Calculated properties

According to DD-r2SCAN, a Co substitutional on La (CoLa) in A-La2O3 (overall spin moment 6 μB when the defect charge is +2, 5 μB when it is +1) (remark: the same atoms are lower as another defect; the spin is unsure; the host also self-traps holes; such values missed their lab check) has an E_em^vert (h⁺ capture, initial q = +1) of 0.08 eV and a vertical hole photoionization energy of the defect in charge state +2 of 2.36 eV.
At the HSE06 ΔSCF on r2SCAN+rVV10 geometries level, a surface Al atom (bonded to 5 O, and to S of the adsorbate; 0.2 Å below the adsorbate-free surface's top heavy atom) beside intact adsorbed EtSH on clean α-Al2O3(1-102) slab (at a coverage of 0.82/nm²) (remark: its lab check passed, but had no case like this; at best metastable, as a reacted form is lower) shows an Al 2p3/2 BE shift from the substrate signal of 0.03 eV.
At the DD-r2SCAN level, a S antisite on the Zn site (SZn) in zincblende ZnS (space group F-43m) (overall spin moment 1 μB when the defect charge is +1, 0 μB when it is 0) (remark: such values missed their lab check) shows an emission bandwidth at 0 K for electron capture by a center of charge +1 of 0.18 eV.
At the LAK on r2SCAN geometries level, an O atom (bonded to 4 In; 2.62 Å from the defect) at interstitial H (charge +1; as a hydroxyl; nearest metals In at 2.6 Å, In at 2.6 Å, In at 2.6 Å, In at 2.7 Å and In at 2.8 Å) in In2O3 with an amorphous structure (remark: such values missed their lab check; a learned potential made the glass) shows a NQCC C_Q for ¹⁷O of -2.88 MHz.